Simulation summary

According to HSE06 with spin-orbit coupling, Rb2PbO2 in P-1 has a m*_DOS,e (n side) of 0.89 m_0 and a calculated difference between the lowest direct and fundamental band gaps (E_dir − Eg) of 0.00 eV.

At the HSE06 with spin-orbit coupling level, CdCu2SiSe4 in Pmn2_1 shows a m*_DOS,e (n side) of 0.17 m_0 and a calculated difference between the lowest direct and fundamental band gaps (E_dir − Eg) of 0.00 eV.